First-principles data

transition-state theory on r2SCAN+rVV10 run on clean Si0.5Ge0.5(001)-2×1, strained to the lattice of Si (−2.0%), reaction Si2H6(g) → Si2H5* + H* (dissociative adsorption) at the two atoms of one dimer (bare Si and bare Si), 2.36 nm² cell (remark: this method missed its lab check on barriers; one random arrangement of the alloy) finished: log10 of the surface reaction rate constant in s⁻¹, starting from the adsorbed state, at 800 °C = 11.1, log10 of the surface reaction rate constant in s⁻¹, starting from the adsorbed state, at 1000 °C = 11.2
transition-state theory on ωB97M-V//r2SCAN+rVV10 run on low-cristobalite SiO2(101) with 4.9 single silanol groups per square nanometre, reaction O-H* + Si(nPr)(OMe)3 → O-Si(nPr)(OMe)2* + MeOH (first ligand exchange), 1.63 nm² cell (remark: r2SCAN+rVV10 missed its lab check on barriers; a higher saddle may lie on the way) finished: log10 of the surface reaction rate constant in s⁻¹, starting from the adsorbed state, at 100 °C = -0.8, log10 of the surface reaction rate constant in s⁻¹, starting from the adsorbed state, at 200 °C = 1.9, log10 of the surface reaction rate constant in s⁻¹, starting from the adsorbed state, at 300 °C = 3.7, log10 of the surface reaction rate constant in s⁻¹, starting from the adsorbed state, at 400 °C = 4.9
transition-state theory on HSE06-D3(BJ)//r2SCAN+rVV10 run on Si(001)-(2×1):H surface, apart from the reacting sites, reaction GeCl4(g) → GeCl3* + Cl* (dissociative adsorption) at the two atoms of one dimer (bare Si and bare Si), 2.36 nm² cell (remark: r2SCAN+rVV10 missed its lab check on barriers) finished: log10 of the surface reaction rate constant in s⁻¹, starting from the adsorbed state, at 800 °C = 11.4, log10 of the surface reaction rate constant in s⁻¹, starting from the adsorbed state, at 1000 °C = 11.5